Computed values

compound, symmetry, case, functional, Seebeck coefficient at 300 K (doping 1e+18 per cm³) [μV/K], Seebeck coefficient at 300 K (doping 1e+19 per cm³) [μV/K], Seebeck coefficient at 300 K (doping 1e+20 per cm³) [μV/K]
cubic HgZn3S4, P-43m, free carriers (electrons), r2SCAN + spin-orbit coupling, -264, -101, -27
monoclinic MgGeO3, P21/m, free carriers (electrons), r2SCAN + spin-orbit coupling, -374, -186, -56